Simulation summary

Within HSE06 hybrid DFT, orthorhombic BiCuTe₂ (Pnma, orthorhombic) is found to have a theoretical Eg (direct) of 1.09 eV and a theoretical SOC-corrected band gap of 0.42 eV. Within HSE06 hybrid DFT, orthorhombic MgBeSe₂ (Pna2₁, orthorhombic) is found to have a theoretical Eg (direct) of 4.12 eV. eitelite Na₂Mg(CO₃)₂ was studied in HSE06 hybrid DFT, where its theoretical Eg (direct) equals 6.70 eV. cubic Y₂Si₂O₇ (YPS) (Fd-3m, cubic) was studied in HSE06 hybrid DFT, where its theoretical Eg (direct) equals 6.82 eV and its theoretical SOC-corrected band gap equals 6.71 eV. Li2HfSe3 (C2/m) was studied in HSE06 hybrid DFT, where its theoretical Eg (direct) equals 2.05 eV and its theoretical SOC-corrected band gap equals 1.79 eV. Hg4GeS6 (Cc) was studied in HSE06 hybrid DFT, where its theoretical Eg (direct) equals 1.19 eV, its theoretical SOC-corrected band gap equals 1.18 eV, its crystallographic density Dx equals 6.57 g/cm3 and its energy relative to the most stable decomposition products equals 18 meV per atom. When it is measured, the density is 6.88 g/cm³ (low-temperature monoclinic). Within HSE06 hybrid DFT, triclinic Y₆Bi₁₇RhO₃₆ (P1, triclinic) is found to have a theoretical Eg (direct) of 2.37 eV. Within HSE06 hybrid DFT, SbAsO4 (P21/m) is found to have a theoretical Eg (direct) of 4.91 eV. Within r²SCANh, monoclinic SrZr(AsO₄)₂ (C2/m, monoclinic) is found to have a theoretical Eg (direct) of 5.21 eV, a crystallographic density Dx of 4.24 g/cm3 and an energy relative to the most stable decomposition products of 9 meV per atom. ErTaO4 (C2/c) was studied in r2SCAN meta-GGA (remark: 4f levels left out), where its theoretical Eg (direct) equals 4.77 eV. Within HSE06 hybrid DFT, stannite Cu2ZnSiTe4 (I-42m) is found to have a theoretical Eg (direct) of 1.17 eV, a crystallographic density Dx of 5.64 g/cm3 and an energy relative to the most stable decomposition products of -7 meV per atom. When it is measured, the band gap is 1.47 eV (stannite, 300 K, direct) and the density is 5.77 g/cm³ (stannite, 300 K, X-ray). cubic Lu₂MnS₄ (Fd-3m, cubic) was studied in HSE06 hybrid DFT, where its theoretical Eg (direct) equals 2.65 eV and its theoretical SOC-corrected band gap equals 2.63 eV. kesterite-type copper magnesium tin selenide was studied in HSE06 hybrid DFT, where its theoretical Eg (direct) equals 0.97 eV and its theoretical SOC-corrected band gap equals 0.89 eV. tetragonal Ba₂CoSi₂O₇ was studied in HSE06 hybrid DFT, where its theoretical Eg (direct) equals 4.79 eV, its crystallographic density Dx equals 4.54 g/cm3 and its energy relative to the most stable decomposition products equals -16 meV per atom. Within HSE06 hybrid DFT, cubic SrPb₃S₄ (Pm-3m, cubic) is found to have a theoretical Eg (direct) of 0.90 eV. Within HSE06 hybrid DFT, orthorhombic CuGeAsS (Pmn2₁, orthorhombic) is found to have a theoretical Eg (direct) of 0.99 eV. Within HSE06 hybrid DFT, monoclinic NiTeO₄ (P2₁/c, monoclinic) is found to have a theoretical Eg (direct) of 2.58 eV. Within HSE06 hybrid DFT, monoclinic Cu₂HgSnTe₃Se (Cm, monoclinic) is found to have a theoretical Eg (direct) of 0.32 eV and a theoretical SOC-corrected band gap of 0.13 eV. Within HSE06 hybrid DFT, wadeite (K₂ZrSi₃O₉) is found to have a theoretical Eg (direct) of 6.79 eV, a theoretical SOC-corrected band gap of 6.59 eV, a crystallographic density Dx of 3.07 g/cm3 and an energy relative to the most stable decomposition products of -14 meV per atom. In experiments on it, the density is 3.1 g/cm³ (wadeite, single crystal, natural mineral, minor Ti and Na). Within HSE06 hybrid DFT, rhombohedral Ag₂TiTeO₆ (R3, rhombohedral) is found to have a theoretical Eg (direct) of 2.68 eV, a theoretical SOC-corrected band gap of 2.60 eV, a crystallographic density Dx of 6.07 g/cm3 and an energy relative to the most stable decomposition products of -7 meV per atom. Within HSE06+D3, rhombohedral Pb₃SnTe₄ (R-3m, rhombohedral) is found to have a theoretical Eg (direct) of 0.76 eV, a theoretical SOC-corrected band gap of 0.00 eV, a crystallographic density Dx of 8.09 g/cm3 and an energy relative to the most stable decomposition products of 6 meV per atom. Within HSE06 hybrid DFT, CaFe2O4-type monocalcium gallate is found to have a theoretical Eg (direct) of 5.13 eV. Within HSE06 hybrid DFT, tetragonal MgBeTe₂ (I-42d, tetragonal) is found to have a theoretical Eg (direct) of 2.86 eV, a theoretical SOC-corrected band gap of 2.58 eV, a crystallographic density Dx of 4.35 g/cm3 and an energy relative to the most stable decomposition products of 39 meV per atom. rhombohedral CsPO₂NH (R-3, rhombohedral) was studied in HSE06 hybrid DFT, where its theoretical Eg (direct) equals 6.88 eV.